Calculated properties

1. Li6S2Se(101) surface (space group No. 139), d_slab = 7.9 Å: LDA CBM depth below vacuum 2.0 eV
2. ScSeS (space group P21), (100) surface, 7.4 Å film: HSE (remark: doubtful: the cells may differ in a second way, such as a distortion that only some of them made, so their differences needn't come from the stated change) CBM depth below vacuum 3.3 eV